DFT results

Within DFT-r2SCAN, Li2Ni3Sb2 [R3m] is found to have a heat of formation of -0.35 eV atom⁻¹.

Within r2SCAN+rVV10, the (31-1) facet of Hg2InBi5 [Cm, No. 8] (remark: perhaps lowered by a distortion) is found to have a surface formation energy of 0.44 J/m2.

Ba3MgIr2O9 [P63/mmc] was studied in DFT-r2SCAN, where its calculated density equals 7.77 g/cm³, its E_hull (compound itself excluded from the hull) equals 1 meV/atom, its cohesion energy equals 5.31 eV atom⁻¹ and its electronic DOS g(EF) equals 0.30 per eV per atom.

Hf36PdSi17C18 [P-6m2, No. 187] (nonmagnetic calculation) was studied in DFT-r2SCAN, where its calculated density equals 10.74 g/cm³, its cohesion energy equals 7.08 eV atom⁻¹ and its electronic DOS g(EF) equals 0.368 per eV per atom.

Measurements on MnFeSiO4 (Pnma) find a density of 4.249 g/cm³ (olivine, 298 K, X-ray diffraction). knebelite (MnFeSiO4) was studied in r2SCAN+U, where its calculated density equals 4.23 g/cm³ and its E_hull (compound itself excluded from the hull) equals -5 meV/atom.

Hg8Zn3MoTe12 [P1, No. 1] was studied in r2SCAN+rVV10, where its shear modulus equals 13 GPa and its Young's modulus E equals 35 GPa.

Within DFT-r2SCAN, SrAu2Sn2 [P4/nmm] is found to have a specific surface energy of the easiest face in its most favourable termination of 0.59 J/m2 and a Φ (lowest-energy face, lowest-energy termination) of 4.03 eV.

As measured, Ru2Ge3 (P-4c2) has a band gap of 0.34 eV (tetragonal (high-temperature), high-temperature phase, from resistivity, resistivity vs temperature). Within DFT-HSE06, Ru2Ge3 [P-4c2, No. 116] is found to have a calculated smallest direct gap of 0.78 eV.

Within r2SCAN+U, CsWF7 [Pa-3] is found to have a calculated density of 4.96 g/cm³ and an E_hull (compound itself excluded from the hull) of -97 meV/atom.

Within DFT-HSE06, TmCuSe2 [P3m1] (remark: 4f levels left out) is found to have a calculated VBM–CBM gap of 2.00 eV.

thortveitite-type cadmium pyroarsenate [C2/m, No. 12] was studied in DFT-r2SCAN, where its calculated density equals 5.33 g/cm³, its E_hull (compound itself excluded from the hull) equals 9 meV/atom and its cohesion energy equals 3.91 eV atom⁻¹.

Within DFT-HSE06, La3SbO7 [Cmcm] is found to have a calculated smallest direct gap of 5.05 eV, a calculated density of 6.56 g/cm³ and an E_hull (compound itself excluded from the hull) of -60 meV/atom.

La3CuSiSe7 [P63, No. 173] was studied in DFT-HSE06, where its calculated smallest direct gap equals 2.51 eV and its calculated Eg (with SOC) equals 2.18 eV.

Within DFT-r2SCAN, the (211) facet of MgHg2 [I4/mmm, No. 139] is found to have a surface formation energy of 0.51 J/m2.

Mg3Ir5B2 [Pbam, No. 55] was studied in DFT-r2SCAN, where its net spin moment equals 0.00 μB/atom.

Within DFT-r2SCAN, scheelite-type thorium germanate is found to have a heat of formation of -3.01 eV atom⁻¹.